Task: estimate the r2SCAN+U+rVV10 result for Na2Co5O10 (space group P-1, #2).
Answer: formation energy -1.22 eV/atom